Computed values

monoclinic Y2RuSi2 (C2/m) / r²SCAN / states at the Fermi level per eV per atom of its element (Y 4d) 0.71 / states at the Fermi level per eV per atom of its element (Ru 4d) 0.51 / states at the Fermi level per eV per atom of its element (Si 3p) 0.19
trigonal Eu2SeBr2 (P-3m1) / r2SCAN+rVV10 / effective density of valence states at 300 K 5.3e+20 per cm³ / distance to the next valence band of its spin 0.00 eV
tetragonal VFePdPt (I-4m2) / r²SCAN / reflectance (450 nm) 57 % / reflectance (550 nm) 60 % / reflectance (633 nm) 61 % / reflectance (650 nm) 62 %
trigonal K3PaSn2O6 (P-3m1) / r²SCAN / quadrupole coupling size (O) 2.99 MHz / highest NQR line (O) 0.893 MHz